Ta3SnH2 (space group Ama2) | DFT (r2SCAN) | minimum optical vibrational frequency 88 cm^-1 | highest Γ-point phonon frequency without LO–TO splitting 1568 cm^-1 | in-phase vibration frequency of H and its periodic replicas 1277 cm^-1
PbI2 (space group I41/amd) | r2SCAN+rVV10 | minimum optical vibrational frequency 28 cm^-1 | frequency of the highest phonon mode 126 cm^-1